trigonal Ni3Co4Ir (P3m1), (11-20) slab, 5.1 Å film / HSE (remark: doubtful: the cells may be in different spin or electronic states, so their differences needn't come from the stated change) / magnetic moment 1.38 μB per atom
tetragonal ZnRu4Ti5 (P4/mmm), neutral titanium vacancy (V_Ti) (site 1 of 3), 40-atom cell / GGA-PBEsol / density of states within about 0.4 eV of the Fermi level 0.469 states/eV per atom
hexagonal ZnV2N (P63/mmc), (10-10) slab, 5.0 Å film / GGA-PBEsol / density of states within about 0.2 eV of the Fermi level 0.954 states/eV per atom
orthorhombic PbO (Pnma) / vdW-DF (remark: doubtful) / electron effective mass 0.32 electron masses